With MACE-MPA-0+D3(BJ) (machine-learned potential), we obtain for In4SeS3 (R3m, No. 160) a bulk modulus of 32 GPa.

With PBE, we obtain for InAlO3 (R32, No. 155) a bulk modulus of 187 GPa.

Calculations on TiVSi4 (Amm2) with MACE-MPA-0 (machine-learned potential) yield a bulk modulus of 126 GPa.

Calculations on yttrium niobate (P2/c, No. 13) with SevenNet-l3i5 (machine-learned potential) yield a bulk modulus of 140 GPa.

With MACE-MPA-0 (machine-learned potential), we obtain for Zn4Te3Se (P-43m) a bulk modulus of 48 GPa.

With PET-OMAD-S (machine-learned potential), we obtain for HgInGaTe4 (I-4, No. 82) a bulk modulus of 29 GPa.

Calculations on HfZrGe2O8 (Cm, No. 8) with MACE-MPA-0 (machine-learned potential) yield a bulk modulus of 135 GPa.

Calculations on NaLi2Sc3N3Cl3 (Cm) with PBEsol yield a bulk modulus of 64 GPa.

With PET-MAD-S 1.6 (machine-learned potential), we obtain for In2Al5AsSb4P2 (Cm, No. 8) a bulk modulus of 57 GPa.

Calculations on WMoPt2 (Pmm2) with MACE-MPA-0 (machine-learned potential) yield a bulk modulus of 311 GPa.

Calculations on MgO (Fm-3m) with PBEsol yield a bulk modulus of 161 GPa. When it is measured, the bulk modulus is 160 GPa (cubic).

Calculations on Ce2SnSiO8 (I-4m2) with SevenNet-l3i5 (machine-learned potential) yield a bulk modulus of 137 GPa.

With MACE-MPA-0 (machine-learned potential), we obtain for GaAl6N7 (R3m, No. 160) a bulk modulus of 197 GPa.

Calculations on In3GaSe2S2 (P3m1, No. 156) with PET-OMat-S+D3(BJ) (machine-learned potential) yield a bulk modulus of 29 GPa.

With PBE, we obtain for TaW2CN2 (Amm2, No. 38) a bulk modulus of 365 GPa.

With MACE-MPA-0 (machine-learned potential), we obtain for Ti2Mo5 (Fmmm) a bulk modulus of 225 GPa.

Calculations on alpha-cristobalite GeO2 (P41212) with MACE-MPA-0 (machine-learned potential) yield a bulk modulus of 18 GPa. When GeO2 (argutite, P42/mnm) is measured, the bulk modulus is 258 GPa (isothermal).

Calculations on Na3ICl2 (C2/c) with SevenNet-0 (machine-learned potential) yield a bulk modulus of 18 GPa.

Calculations on InGa4P3As2 (Cm) with PBEsol yield a bulk modulus of 74 GPa.

With PET-OMat-S (machine-learned potential), we obtain for Mn2FeCoPd2Ni10 (I4/mmm, No. 139) a bulk modulus of 180 GPa.

With PBEsol, we obtain for CsCl-type rhodium aluminide a bulk modulus of 213 GPa.

Calculations on Al3InP2As2 (Pm, No. 6) with PET-OMat-S (machine-learned potential) yield a bulk modulus of 69 GPa.

Calculations on NaAgCl2 (P4/mmm, No. 123) with PET-OMAD-S (machine-learned potential) yield a bulk modulus of 42 GPa.

Calculations on PtNiGeSi (Pmc2_1, No. 26) with PET-OMat-S (machine-learned potential) yield a bulk modulus of 149 GPa.